Task: estimate the HSE06+D3 result for C₂₈H₃₂ZnO₉ (C2) (constrained to the C₂₈H₃₂CdO₉ lattice).
Answer: mean nearest-neighbor separation 1.142 Å and mean distance between the zinc site and the 12 closest atoms 2.417 Å

Q: What does PBEsol give for BaLaPt₄ (F4̄3m) (remark: without LO-TO splitting)?
A: The ω_max(Γ) is 196 1/cm.

Q: What does r2SCAN+D3(BJ) give for MgAg2ZrSe4 (I-4) (on the lattice of MgAg2TiSe4)?
A: The m_e* is 0.70 m_e.

Task: estimate the PET-OMat-S (machine-learned potential) result for AgAuPdSn₂ (P3m1).
Answer: arithmetic mean of the Voigt and Reuss shear moduli 8.87 GPa, Young's modulus (Voigt–Reuss–Hill average) 25.66 GPa, single-crystal elastic constant C11 91.33 GPa, single-crystal elastic constant C12 81.09 GPa, single-crystal elastic constant C13 64.38 GPa and single-crystal elastic constant C33 119.3 GPa